Y4PtGa12 in Im-3m, cubic
functional: r2SCAN
mean atomic volume: 19 Å³ per atom

Nd2AlO3N in I4mm, tetragonal
functional: r2SCAN
bulk modulus B: 191 GPa

Ti2BC in Cmcm, orthorhombic
functional: r2SCAN
mean ε2 over 800–2500 nm (interband only, no Drude term): 18

Ca2Pt4Sn3 in Cmce, orthorhombic
functional: r2SCAN
imaginary dielectric function ε2 (interband only) at 3 eV: 9.7
imaginary dielectric function ε2 (interband only) at 5 eV: 7.2

Ag2AlSbS4 in P1, triclinic
functional: r2SCAN
energy above the convex hull: 92 meV per atom
crystal binding energy relative to isolated atoms: 3.46 eV/atom
ρ: 4.48 g/cc
DFT+SOC formation energy: -0.492 eV/atom

Ni2Pt3Ag in P-3m1
functional: r2SCAN
abs. cross section per particle volume (small sphere in water, 400–700 nm): 17 μm²/μm³
abs. cross section per particle volume (small sphere in water, 700–1350 nm): 3.2 μm²/μm³

C18H18Eu2N2O22 in P-1, triclinic
functional: r2SCAN+rVV10 shifted to the HSE06 gap
direct absorption onset at α = 1 μm⁻¹: 2.85 eV
calculated absorption onset energy minus bandgap: 0.03 eV
direct absorption onset at α = 10 μm⁻¹: 3.68 eV
direct optical absorption coefficient α at λ = 589 nm: 0.00 per μm
maximum theoretical PV efficiency for a 0.5-micrometer-thick absorber (direct absorption only): 5.7 %

PaSnN in P4/nmm, tetragonal
functional: r2SCAN
DOS at EF with SOC: 0.86 per eV per atom

Bi2ScRhO6 in P21/c, monoclinic
functional: HSE06
calculated band-gap energy: 2.8 eV

NaCaCeBr6 in P-31c, trigonal
functional: r2SCAN+U
Ca quadrupolar coupling magnitude: 0.284 MHz
highest-frequency Ca NQR line: 0.061 MHz
Vzz(Br): -9.34 ×10²¹ V/m²
Br quadrupolar asymmetry parameter ηQ: 0.38
Br quadrupolar coupling magnitude: 69.8 MHz
highest-frequency Br NQR line: 35.7 MHz

La2RhIr3Si4 in P-4m2, tetragonal
functional: r2SCAN
L* value: 75
a* coordinate in CIELAB color space: 0.00
b* (CIELAB color): 8
CIE 1976 a,b chroma: 8

Sr13Al6Ge8O in C2/m, monoclinic
functional: r2SCAN
ΔHf: -0.8 eV/atom

PuHF in P4/nmm, tetragonal
functional: r2SCAN
minimum Pu–H interatomic distance: 2.34 Å
minimum Pu–F interatomic distance: 2.52 Å

LaPd4CuIn2 in R-3m, rhombohedral
functional: r2SCAN
ΔHf: -0.6 eV/atom

BaSrAu2 in Amm2, orthorhombic
functional: r2SCAN
remark: metallic, and in good metals electrons carry most of the heat
B/G ratio: 2.35
vl: 2.69 km s⁻¹
speed of sound (transverse waves): 1.40 km s⁻¹
average acoustic velocity: 1.57 km s⁻¹
Debye temperature θD: 148 K
minimum lattice thermal conductivity κ_min: 0.31 W/m-K

BaEuZr2O6 in P4/mmm
functional: r2SCAN
minimum Zr–O interatomic distance: 2.05 Å
minimum Eu–O interatomic distance: 2.91 Å
minimum Ba–O interatomic distance: 2.95 Å